DFT results

Compound  Symmetry  Functional  Bulk over shear modulus  Longitudinal sound speed [km/s]  Transverse sound speed [km/s]  Mean sound speed [km/s]  Debye temperature [K]  Minimum lattice thermal conductivity [W/(m K)]
Ca2RhVO6  P2_1/c, monoclinic  r²SCAN  2.20  7.91  4.21  4.70  631  1.8